DFT results

crystal & symmetry & case & theory & lowest optical phonon at the zone centre (negative if imaginary) [cm⁻¹] \\
\hline
ordered Sn0.25Si0.75 & Imm2 & +1.6% strain along [001], no Poisson relaxation & PBEsol & 43.33 \\